Simulation summary

r2SCAN on HSE06 geometries predicts that a Be substitutional on Al neighboring a Zn substitutional on Al in 2H-aluminum nitride (charge -1, spin 1/2, about Cs symmetry, nucleus: Be with 4 N at 1.80 to 1.84 Å, part of the defect, 1.81 Å from the atom with the most spin) has an isotropic ⁹Be hyperfine coupling a of 4.28 MHz, an axial ⁹Be hyperfine coupling b (A∥ = a + 2b) of -0.73 MHz, a quadrupole coupling eQVzz/h of ⁹Be of 0.31 MHz and a net spin on the atom (in its Voronoi cell) of -0.006 electrons.